First-principles data

1. Heusler Co2TaGa(331) surface: r2SCAN surface energy 2.8 J/m2